Simulation summary

Q: What does MACE-MPA-0 (machine-learned potential) give for 9R-BaMnO3 in R-3m (remark: not the ground state)?
A: The energy per atom referenced to the P63cm structure is 14.23 meV atom⁻¹.